Computed values

| formula | case | method | remark | C_Q(¹⁷O) [MHz] |
|---|---|---|---|---|
| InGaZnO$_4$ (amorphous, quench rate = 270 K/ps) | O atom (bonded to 1 In, 1 Ga and 2 Zn; 2.51 Å from the defect) at an O vacancy holding two H (charge +2; as one H on metal and a hydroxyl; the missing O was bonded to 2 In and 2 Ga; nearest metals Ga at 1.8 Å, In at 2.0 Å, Ga at 2.4 Å, In at 2.6 Å and In at 3.7 Å) | HSE06 on r2SCAN geometries | such values missed their lab check; a learned potential made the glass | 4.66 |